| Compound | Space group | Case | Theory | Result |
|---|---|---|---|---|
| In2AlAs3 | I-4m2 | - | r2SCAN+rVV10 | calculated Kane parameter Ep for the transition across the lowest direct bandgap 9.99 eV |
| Ti2CaN3 | No. 164 | - | DFT-PBEsol | total magnetic moment per atom 0.00 Bohr magnetons per atom |
| Ti2MoCu | P4/mmm | - | r2SCAN, Reuss's bound at 300 K | r2SCAN Reuss-averaged bulk modulus at 300 K 145.8 GPa |
| delafossite AgLuO2 | No. 166 | - | DFT-HSE06 | calculated band-gap energy 3.52 eV |
| Mo2Sr3O9 | No. 167 | - | DFT-r2SCAN | average volume per atom 13.2 Å^3/atom |
| Zn2Ge2SbAs3 | C2 | - | AMSET without the carriers' screening of phonons (r2SCAN's bands fitted to HSE06's, with spin-orbit coupling) | electron mobility at 300 K (AMSET) 15059 cm2/V·s; Seebeck coefficient calculated with AMSET at 300 K and an electron concentration of 10¹⁹ cm⁻³ -73 μV/K; AMSET electron mobility along the second-best axis at 300 K 14652 cm2/V·s; inverse electron lifetime due to polar phonons in the impurity-free crystal at 300 K 1.7 per ps; POP share of the total electron scattering rate at 300 K (pure crystal) 89 %; AMSET n-type conductivity at 300 K for n = 10¹⁹ cm⁻³ 2748 S/cm |
| MgPt2 | Fd-3m | (100) surface | DFT-r2SCAN | γ_surf 1.31 J/m2 |
| AlCr3C2 | No. 187 | - | DFT-r2SCAN | formation energy from the elements -0.02 eV/atom |